Simulation summary

PBEsol on rescaled r²SCAN geometries predicts that a single H atom inserted into amorphous W2N (one supercell, highest-energy transition state of the easiest percolating path, with W atoms at 1.77, 1.83 and 1.86 Å, ZPE not included) (remark: not checked against measurements; for H in metallic glasses such barriers are mostly above the measured ones; a learned potential made the glass) has an activation energy for permeation per atom relative to H2 gas of 0.72 eV.
r2SCAN predicts that an extra N atom in amorphous W2N (in one cell, at the highest saddle of the easiest endless path, with nearby atoms W 1.96, W 2.00, W 2.25, W 2.30, W 2.33 Å away, without zero-point energy) (remark: not checked against measurements; exchange with the host's own atoms wasn't searched, and may be easier; for H in metallic glasses such barriers are mostly above the measured ones; a learned potential made the glass) has an activation energy for permeation per atom relative to N2 gas of 0.43 eV and an activation energy for diffusion of 1.89 eV.
RPBE on rescaled r²SCAN geometries gives an extra H atom in amorphous Ta4N5 (in one cell, at the highest saddle of the easiest endless path, with nearby atoms Ta 1.72, Ta 1.80, Ta 2.00 Å away, without zero-point energy) (remark: not checked against measurements; for H in metallic glasses such barriers are mostly above the measured ones; a learned potential made the glass) an activation energy for permeation per atom relative to H2 gas of 1.38 eV and an activation energy for diffusion of 1.54 eV.
RPBE on rescaled r²SCAN geometries gives a single N atom inserted into amorphous Ti37Al27C36 (in one cell, at the highest saddle of the easiest endless path, with nearby atoms Al 1.81, Al 1.85, Al 1.93, Ti 2.41 Å away, without zero-point energy) (remark: not checked against measurements; for H in metallic glasses such barriers are mostly above the measured ones; a learned potential made the glass) an activation energy for permeation per atom relative to N2 gas of 0.00 eV and an activation energy for diffusion of 1.11 eV.